DFT results

Within SevenNet-0 (machine-learned potential), Ti3Co2RuSi3 in Amm2 (remark: doubtful: the cell and its end members may not have kept one structure) is found to have an energy relative to the composition-weighted average of TiCoSi and TiRuSi in their P-62m forms of 5.610 meV atom⁻¹.